Calculated properties

compound; symmetry; case; functional; remark; result
Sn2Li2Se3; P-1, no. 2; lithium-site sodium (Na_Li), 1 out of 10; PET-OMat-S (machine-learned potential); -; ΔE_sub 0.48 eV
CsICl6 (11-20); R-3m, no. 166; 5.0 Å thick film; HSEsol; -; calculated direct band gap 3.084 eV
In3Au8La3; C2/m, no. 12; -; WC; -; D(E) averaged from about 0.4 eV below to about 0.4 eV above EF 0.527 states/eV per atom
WRaF6 (11-20); R-3m, no. 166; 11.4 Å thick film; HSE06; doubtful: it includes the strain energy of another functional's geometry; specific surface energy 0.23 J m-2
BaIrP; P213; C substituting for P, 1 in 16; BEEF-vdW; doubtful: it includes the strain energy of another functional's geometry; ΔE_sub 3.30 eV
NiAs-type nickel polonide (10-10); -; 3.6 Å thick film; PBEsol; -; workfunction 3.99 eV
Lu2ScLaS6; Pmn21, no. 31; -; PBEsol; -; enthalpy of formation -2.04 eV per atom
Cr2SbTe6 (11-20); P-31m, no. 162; 3.5 Å thick film; PBEsol; not the ground state; "nearest-neighbor distance averaged over all atoms 2.673 Å; height difference between the highest and lowest nuclei in the film 1.834 Å; shortest interatomic contact 2.628 Å"